Computed values

With r²SCAN, we obtain for Bi at the Li position in Fe1 La2 Li1 O6 (R-3) (sublattice concentration 1/4) (remark: not the ground state) a largest on-site spin moment of 3.249 μ_B.

Calculations on a neutral Ge vacancy (site 5 of 5) in SnGe9 (I-4m2) (30-atom cell, Ge-rich) with r2SCAN-L (remark: doubtful: it includes the strain energy of another functional's geometry) yield a defect formation energy of 1.66 eV.